First-principles data

At the MACE-MPA-0 (machine-learned potential) level, C on the O site (1-fold site) in tetragonal perovskite PTO (1 out of 18) shows a substitution energy E$_{sub}$ of 7.6 eV.

According to RS-DDH, a neutral Cl vacancy defect (2-fold site) in tetragonal potassium magnesium chloride (space group P4/mbm) (40-atom supercell) has a calculated widest gap in the density of states around E$_{F}$ of 4.699 eV, a calculated HOMO-LUMO gap of 2.449 eV, a net magnetic moment of the simulation cell (spin only) of 1 μB and a maximum site-projected spin moment of 0.056 μB.

At the r²SCAN-L level, neutral Cu on the Au site in hexagonal Cu$_{3}$Au (space group P6$_{3}$/mmc) (gold-rich, 24 atoms/cell) (remark: doubtful: it includes the strain energy of another functional's geometry) shows an E$_{f}$ of 0.2 eV.

According to GGA-PBEsol, monoclinic Sn$_{4}$AuPdAg (space group P2/m) has an E$_{f}$ of -0.2 eV atom⁻¹.